At the r2SCAN, an upper bound level, Bi12 Mo3 O36 Te2 W1 (P1, No. 1) shows an E_nonpolar − E_polar of 13.3 meV atom⁻¹ and a ferroelectric switching barrier of 13.3 meV atom⁻¹.
At the r2SCAN+rVV10 level, Ba2 Se3 Zn1 (Pnma, No. 62) shows a bulk modulus K of 42 GPa.
According to PBEsol, the (010) surface of LaWB4 (Pbam) has a vacuum work function of 3.47 eV.
At the HSE06+D3 level, (SF3)(BF4) (Pnma) shows a calculated direct band gap of 7.63 eV and a D_calc of 2.38 g/cm^3.
At the Boltzmann equation in the hybrid HSE06 level, Be1 Mg1 Te2 (Pna2₁, No. 33) (temperature: 300) shows a directionally averaged HSE06 κL at 300 K of 13.2 W/m·K, a κL along the lowest-κ direction at 300 K (HSE06, BTE) of 12.40 W/m·K, a HSE06 Boltzmann-transport lattice thermal conductivity anisotropy (highest/lowest direction) at 300 K of 1.12, a mean ratio of phonon linewidth to phonon frequency at 300 K from the Boltzmann equation with HSE06 force constants of 0.44 % and a ratio of coherences' conductivity κC to total lattice thermal conductivity at 300 K (Boltzmann equation, HSE06) of 0.56 %.
According to r2SCAN, the (021) surface of Hf1 Na2 O3 (C2/m, No. 12) has a γ_surf of 1.03 J m⁻².
According to r2SCAN, Li9Al10O19 (R3) has a net spin moment of 0.00 μ_B/atom.
According to r2SCAN, C1 Os7 V2 (P6₃/mmc, No. 194) has a shear modulus μ of 227 GPa and a Young modulus of 568 GPa.
According to PBEsol, with HSE06's band energies, CdI2-type SiS2 (P-3m1) (carriers: electrons) has an electron mobility along the highest-mobility axis (full matrix elements) of 170 cm² V⁻¹ s⁻¹, an electron mobility μe parallel to the basal plane of 170 cm² V⁻¹ s⁻¹, an electron mobility along the c axis of a tetragonal, trigonal or hexagonal crystal of 19 cm² V⁻¹ s⁻¹, a weighted electron mobility μ(m*_DOS/me)^(3/2) of 450 cm² V⁻¹ s⁻¹, a τm (electrons) of 26 fs and a magnitude of the thermoelectric power α for electron doping of 10¹⁸ cm⁻³ within that model of 530 μV K⁻¹.
According to PBEsol, the (21-30) surface of Nb2IrAl3 (P63/mmc) has a γ_surf of 2.20 J m⁻².
At the r2SCANh level, Sc2WO6 (P2/c) shows a static k value of 27.5.
At the phonons alone in r2SCAN, at 300 K level, N1 Ti1 Zr1 (Pmmn, No. 59) shows a conduction-electron mean free path at 300 K calculated with r2SCAN plus any correction for spin-orbit interaction of 3.4 nm and a resistivity due to phonon scattering at 300 K, calculated with the r2SCAN functional and any correction for spin-orbit interaction of 41.01 micro-ohm cm.